DFT results

H-covered Ge(100)-p(2×1) with all dimers doubly occupied (one H per dimer Ge), C atom (in C2H5; bonded to 3 H and C) of the adsorbed product of the step Ge-H* + ZnEt2 → Ge-Et* + ZnHEt, θ = 0.78 nm⁻² | PBEsol ΔSCF on r²SCAN+rVV10 geometries (remark: the product may have lower forms) | C 1s core-level binding energy (CLBE, from the surface's pre-adsorption vacuum level, aligned to one measured peak): 289.28 eV
bare Cu(111) slab, C atom (in CH3; bonded to 3 H, and to 3 Cu of the surface) of the adsorbed product of the step Pt(MeCp)Me3 → Pt(MeCp)Me2* + Me*, θ = 1.14 nm⁻² | PBEsol ΔSCF on r²SCAN+rVV10 geometries (remark: its lab check passed, but had no case like this; the product may have lower forms) | E_B(C 1s) (E_F = 0, calibrated to one experimental line): 283.89 eV
clean monoclinic HfO2(001) slab, C atom (in C3H9Si; bonded to 3 H and Si; one of 3 alike) of reacted SiMe3(NHSiMe3) (split into C3H10NSi (on Hf) and C3H9Si (on O)), θ = 0.95 nm⁻² | HSE06 ΔSCF on r²SCAN+rVV10 geometries (remark: its lab check passed, but had no case like this; the surface is metastable, as it has a lower form; other products may be lower) | C 1s core-level binding energy (CLBE, from the surface's pre-adsorption vacuum level, aligned to one measured peak): 289.56 eV
hydroxylated monoclinic ZrO2(001) surface (7.5 bridging OH/nm²), C atom (in C4H10AlO; bonded to 3 H and C; one of 2 alike) of the adsorbed product of the step O-H* + AlMe2(OiPr) → O-AlMe(OiPr)* + CH4, θ = 0.93 nm⁻² | HSE06 ΔSCF on r²SCAN+rVV10 geometries (remark: its lab check passed, but had no case like this; the product may have lower forms) | C 1s core-level binding energy (CLBE, from the surface's pre-adsorption vacuum level, aligned to one measured peak): 289.44 eV